Simulation summary

r2SCAN-L run on rubidium sodium gallium fluoride (Rb2NaGaF6) [Fm-3m], element: F finished: derivative of the average ¹⁹F chemical shielding with respect to volumetric strain = 0.83 ppm per %, largest NMR shielding tensor span among fluorine-19 sites = 43 ppm